Calculated properties

According to a mean-field microkinetic model on r2SCAN+rVV10//rev-vdW-DF2 (worse than guessing on published processes), thermal ALD of CuAl on Al/Cu-terminated η2-CuAl(001) (axes b < c < a) from Cu(dmap)2, then Al(C2H5)3 (doses: 10 Pa for 2 s then 100 Pa for 10 s, with 5 s purges, dmap: 1-dimethylamino-2-propoxide) (remark: this model missed its lab check; growth from the precursor alone may be false; the precursor already loosens a ligand as it lands; the model has no sink for the precursor's carbon, so any that stays limits growth; saturation is unsure, as dense layers rebuild the surface; growth, off the film's composition, with solid C favoured; the amount may depend on the film's assumed reach; the co-reactant alone keeps depositing its own metal) has a net Al growth per cycle (200 °C) of 0.53 atoms/nm² and a net Cu growth per cycle (200 °C) of 2.9 atoms/nm².
At the level of a mean-field microkinetic model on r2SCAN+rVV10//rev-vdW-DF2 (worse than guessing on published processes), thermal NiAl ALD with the Ni(CH₂CHCH₂)₂–Al(N(CH₃)₂)3–H₂ pulse sequence on the Al-terminated NiAl(100) starting surface (doses: 10 Pa for 2 s then 100 Pa for 10 s then 100 Pa for 10 s, with 5 s purges) (remark: this model missed its lab check; growth from the precursor alone may be false; the model has no sink for the precursor's carbon, so any that stays limits growth; no growth of NiAl, with solid C favoured; that may be false, as this functional puts deposition too far uphill; the co-reactant alone keeps depositing its own metal) shows a net Al growth per cycle (300 °C) of 0.00 atoms/nm² and a net Ni growth per cycle (300 °C) of 0.00 atoms/nm².